Calculated properties

## GaSb grown at 400 °C (anion share 0.7) with Cd at a doping level of 10^18.92 cm⁻³
HSE (33% exact exchange) defect energies in mass action results
log10 of the hole concentration in cm⁻³: 18.92
thermodynamic supersaturation: -0.184 eV

## Pt/Pd/Rh(111) under −1% strain
VASP (RPBE) results
normalized first moment of the d-projected DOS: -2.18 eV
lowest ΔE for place exchange with the second layer: 0.05 eV
deviation of OH above the scaling line: 0.22 eV
ORR overpotential: 0.397 V
hydrogen evolution reaction (HER) overpotential: 0.08 V

## solid solution of 40 mol% BAs in BP, Ge-doped at a level of 10^16.8 cm⁻³, grown under hydrogen (10^−3 bar, 850 °C, anion share 0) and thermally annealed at 575 °C
VASP (PBEsol with hybrid band edges) results
remark: in holes, at the solubility limit
log₁₀(doping limit/cm⁻³): 17.24

## Be-doped Rh Σ5(310) grain boundary
VASP (PBEsol) results
grain-boundary energy γGB: 0.712 J/m^2
segregation energy E_seg: -1.31 eV per solute
segregation energy for the most loosely bound solute: -1.31 eV
excess volume per GB area ΔV/A: 0.525 Å